Simulation summary

formula	system	functional	remark	initial-state O 1s core-level shift (CLS) from the mean O binding energy in the defect-free film [eV]	defect-induced initial-state shift in the O 1s binding energy of the same atom [eV]
amorphous In-Ga-Zn oxide (In:Ga:Zn = 2:3:1)	O atom (bonded to 3 Ga; 2.75 Å from the defect) at interstitial H (charge -1; as H on metal; nearest metals Ga at 1.5 Å, Ga at 2.4 Å, Ga at 2.8 Å, Ga at 3.1 Å and Ga at 3.3 Å)	r2SCAN	not checked against measurements; a learned potential made the glass; usually not the lowest form at this charge; includes a lasting rearrangement of the glass; without the cell's charged background, about 0.2 eV higher per unit of positive charge; with the core hole its sign may differ	-1.03	-0.12
non-crystalline In-Ga oxide of metal composition In:Ga = 1:1	O atom (bonded to 2 In and 1 Ga; 3.96 Å from the defect) at an O vacancy (charge 0; the missing O was bonded to 3 Ga; nearest metals Ga at 1.4 Å, Ga at 1.9 Å, Ga at 2.3 Å, In at 3.4 Å and Ga at 3.7 Å)	r2SCAN	not checked against measurements; a learned potential made the glass; with the core hole its sign may differ	-0.03	-0.12
non-crystalline In-Ga oxide of metal composition In:Ga = 3:1	O atom (bonded to 3 In and 1 Ga; 3.12 Å from the defect) at an O vacancy with one H 2.6 Å away (charge -1; as H on metal; the missing O was bonded to 3 In; the metals nearest to the vacant site are In at 1.6 Å, In at 2.2 Å, In at 2.5 Å, In at 2.8 Å and Ga at 3.0 Å)	r2SCAN	not checked against measurements; a learned potential made the glass; it may ionize in a larger cell; metals trap two of the electrons, and in HSE06 such forms are almost never as stable as charge +1; without the cell's charged background, about 0.2 eV higher per unit of positive charge; with the core hole its sign may differ	0.16	-0.44
amorphous In-Ga-Zn oxide (In:Ga:Zn = 10:1:1)	O atom (bonded to 2 In and 1 Ga; 2.99 Å from the defect) at interstitial H (charge -1; as a hydroxyl; nearest metals In at 2.4 Å, In at 2.5 Å, In at 2.7 Å, In at 2.9 Å and Ga at 3.2 Å)	r2SCAN	not checked against measurements; a learned potential made the glass; it may ionize in a larger cell; metals trap two of the electrons, and in HSE06 such forms are almost never as stable as charge +1; includes a lasting rearrangement of the glass; without the cell's charged background, about 0.2 eV higher per unit of positive charge; with the core hole its sign may differ	-0.29	-0.15
amorphous In-Ga-Zn oxide (In:Ga:Zn = 1:3:6)	O atom (bonded to 1 Ga and 3 Zn; 3.12 Å from the defect) at an O vacancy holding one H (charge +1; as H on metal; the missing O was bonded to 4 Zn; nearest metals Zn at 2.0 Å, Zn at 2.0 Å, Zn at 2.9 Å, Zn at 2.9 Å and Zn at 3.3 Å)	r2SCAN	not checked against measurements; a learned potential made the glass; without the cell's charged background, about 0.2 eV higher per unit of positive charge; with the core hole its sign may differ	0.52	0.09
non-crystalline Ga-Zn oxide of metal composition Ga:Zn = 1:5	O atom (bonded to 1 Ga and 3 Zn; 2.72 Å from the defect) at an O vacancy holding one H (charge -1; as H on metal; the missing O was bonded to 1 Ga and 3 Zn; nearest metals Zn at 1.6 Å, Zn at 2.2 Å, Zn at 2.2 Å, Ga at 2.3 Å and Zn at 3.3 Å)	r2SCAN	not checked against measurements; a learned potential made the glass; it may ionize in a larger cell; metals trap two of the electrons, and in HSE06 such forms are almost never as stable as charge +1; without the cell's charged background, about 0.2 eV higher per unit of positive charge; with the core hole its sign may differ	-0.20	0.04
amorphous-phase In2O3	O atom (bonded to 4 In; 2.86 Å from the defect) at interstitial H (charge -1; as H on metal; nearest metals In at 1.7 Å, In at 2.2 Å, In at 2.6 Å, In at 2.8 Å and In at 2.9 Å)	r2SCAN	not checked against measurements; a learned potential made the glass; usually not the lowest form at this charge; without the cell's charged background, about 0.2 eV higher per unit of positive charge; with the core hole its sign may differ	-0.15	0.07
amorphous In-Zn oxide (In:Zn = 1:3)	O atom (bonded to 2 In and 2 Zn; 3.50 Å from the defect) at an O vacancy (charge 0; the missing O was bonded to 3 In and 1 Zn; nearest metals In at 1.8 Å, In at 2.0 Å, Zn at 2.5 Å, In at 2.7 Å and In at 3.5 Å)	r2SCAN	not checked against measurements; a learned potential made the glass; it may ionize in a larger cell; with the core hole its sign may differ	-0.31	-0.16